Y3AuAg2 in P-3m1, no. 164 by LAK -> formation energy -0.45 eV/atom